| Compound | Symmetry | Method | Bulk modulus [GPa] |
|---|---|---|---|
| LaAs2 | P21/c | DFT (PBEsol) | 67 |
| Sc₂Al₂Si₃ (scandium aluminum silicide) | #166 | r2SCAN meta-GGA | 81 |
| intermetallic Ta₆Co₈Be₁₅ | #225 | r2SCAN meta-GGA | 193 |
| Ag7(SeO3)4 | P1 | r2SCAN meta-GGA | 46 |
| Cu₂Mg₉Zn₁₄Te₂₄ (copper magnesium zinc telluride) | #6 | r2SCAN meta-GGA | 45 |
| CaCuF₄ (calcium copper fluoride) | #140 | r2SCAN+U | 88 |
| Cu₂NiTcO₄ (copper nickel technetium oxide) | #2 | r2SCAN+U | 149 |
| TiCaTeO₆ | #4 | r2SCAN meta-GGA | 130 |
| intermetallic La₂Au₂In | #127 | r2SCAN+rVV10 | 77 |
| Sm₂HfN₃ (samarium hafnium nitride) | #11 | r2SCAN meta-GGA | 192 |
| silicon(IV) sulfide | #137 | r2SCAN+rVV10 | 37 |
| cubic perovskite NiAgF₃ | - | r2SCAN+U | 103 |